Calculated properties

At the HSE06 level, As_i in monoclinic HfO2 (space group P2_1/c) (in the lowest-energy configuration along its migration path) (remark: not checked against measurements) shows a lowest principal value of the elastic dipole (positive if it expands the crystal) (charge -1, Fermi level at the valence band top) of 7.1 eV, a middle principal value of the elastic dipole (positive if it expands the crystal) (charge -1, Fermi level at the valence band top) of 17.4 eV and a highest principal value of the elastic dipole (positive if it expands the crystal) (charge -1, Fermi level at the valence band top) of 29.6 eV. According to LAK on r2SCAN geometries, In-doped Ge (Fd-3m, 8.1×10²⁰ cm⁻³, 1.85 at.% substitutional In) (periodic dopants in the neutral charge state, undoped r2SCAN lattice vectors, spin-orbit effects omitted, bottom of the conduction band taken at L) (remark: not checked against measurements) has a shift on doping of the lowest level into which the valence band edge splits of -0.680 eV, a spectral weight of the lowest level into which the valence band edge splits of 10 %, a shift on doping of the second-lowest level into which the valence band edge splits of 0.190 eV and a spectral weight of the second-lowest level into which the valence band edge splits of 88 %.